1. ordered Sr0.5Ca0.5PdSi (#99): rev-vdW-DF2 electronic density of states near the Fermi level (within about 0.2 eV) 0.625 states/eV per atom